First-principles data

1. RuO2 in P4_2/mnm, no. 136, one B atom captured by the Ru monovacancy: r²SCAN+rVV10 on rescaled r²SCAN geometries (remark: not checked against measurements; run without spin, though r2SCAN would give the crystal moments) base-10 logarithm of the number of vacancies per host atom needed to bind half of the boron atoms at 100 °C -41.5, base-10 logarithm of the number of vacancies per host atom needed to bind half of the boron atoms at 400 °C -23.3, base-10 logarithm of the number of vacancies per host atom needed to bind half of the boron atoms at 800 °C -14.9
2. Ta in P4_2/mnm, no. 136, one boron atom captured by a single vacancy, minimum-energy site among the crystallographically distinct Ta positions: PBEsol on rescaled r²SCAN geometries (remark: not checked against measurements) base-10 logarithm of the number of vacancies per host atom needed to bind half of the boron atoms at 100 °C -26.8, base-10 logarithm of the number of vacancies per host atom needed to bind half of the boron atoms at 400 °C -15.6, base-10 logarithm of the number of vacancies per host atom needed to bind half of the boron atoms at 800 °C -10.4
3. Ti2CN in I41/amd, B trapped at a vacancy of C: RPBE on rescaled r²SCAN geometries (remark: not checked against measurements; the lone vacancy reconstructs, with one N atom moved from its own site to a site of C) base-10 logarithm of the number of vacancies per host atom needed to bind half of the boron atoms at 100 °C -42.3, base-10 logarithm of the number of vacancies per host atom needed to bind half of the boron atoms at 400 °C -23.1, base-10 logarithm of the number of vacancies per host atom needed to bind half of the boron atoms at 800 °C -14.2
4. TaN in P-62m, no. 189, one B atom captured by the Ta monovacancy, minimum-energy site among the crystallographically distinct Ta positions: PBEsol on rescaled r²SCAN geometries (remark: not checked against measurements; includes the vacancy's move to another kind of site) base-10 logarithm of the number of vacancies per host atom needed to bind half of the boron atoms at 100 °C -36.2, base-10 logarithm of the number of vacancies per host atom needed to bind half of the boron atoms at 400 °C -20.2, base-10 logarithm of the number of vacancies per host atom needed to bind half of the boron atoms at 800 °C -12.7